Within DFT (r2SCAN), LaScZn₄ in P6/mmm, hexagonal is found to have a (ρλ)_c of 18.65 10⁻¹⁶ Ω m².
Within BEEF-vdW, Ag4Cu in I4/mmm is found to have a near-Fermi-level density of states (DOS, window half-width ≈ 0.2 eV) of 0.289 states/eV per atom.
2H-ScCuO2 in P63/mmc (-3% uniaxial strain along [1-100]) was studied in DFT (r2SCAN), where its energy difference ΔE with respect to the unstrained lattice equals 6.804 meV atom⁻¹ and its uniaxial stress (tension positive) equals -5.701 GPa.
Within hybrid DFT (HSE06), CaLa₂Se₄ in Fd-3m, cubic (at the lattice parameters of SrLa₂Se₄) is found to have a theoretical band-gap energy of 3.16 eV.
Mn₃Co₄Sn in I4/mmm, tetragonal was studied in PET-OMat-S (machine-learned potential) (remark: without LO-TO splitting), where its highest optical phonon frequency at Γ equals 282 cm^-1.
InSb in P4/nmm was studied in rVV10, where its lowest ω_opt(Γ) (< 0 if imaginary) equals 44.71 cm^-1.
Nb₂VMn₃ in P4/mmm, tetragonal (+2% (110) biaxial strain) was studied in DFT (PBEsol), where its near-Fermi-level density of states (DOS, window half-width ≈ 0.2 eV) equals 0.398 states/eV per atom, its energy difference ΔE with respect to the unstrained lattice equals 11.56 meV atom⁻¹ and its mean biaxial stress (tension positive) equals 6.745 GPa.
Within HISS+SOC, ZnInAlTe₄ in I-4, tetragonal is found to have a theoretical lowest direct bandgap of 1.970 eV, a mh* (harmonic average over directions) of 0.265 m_0, a Voigt–Reuss–Hill shear modulus of 19.70 GPa, a VRH Young's modulus of 49.07 GPa, a single-crystal elastic constant C11 of 48.59 GPa and a single-crystal elastic constant C12 of 20.55 GPa.